Computed values

Crystal, Symmetry, Case, Theory, Remark, d(Ti–O) of the most stretched bond at shear strain γ = 3.5% [Å], d(Ti–O) of the most stretched bond at shear strain γ = 7% [Å], d(Ti–O) of the most stretched bond at shear strain γ = 10.5% [Å], d(Ti–O) of the most stretched bond at shear strain γ = 14% [Å], d(Ti–O) of the most stretched bond at shear strain γ = 17.5% [Å], d(Ti–O) of the most stretched bond at shear strain γ = 21% [Å]
tetragonal titanium oxide TiO2, P4_2/mnm, "rutile type, shear system (010)[001], other stress components held at zero", DFT-r2SCAN, past the first instability in r2SCAN, 1.982, 1.987, 1.995, 2.005, 2.019, 2.036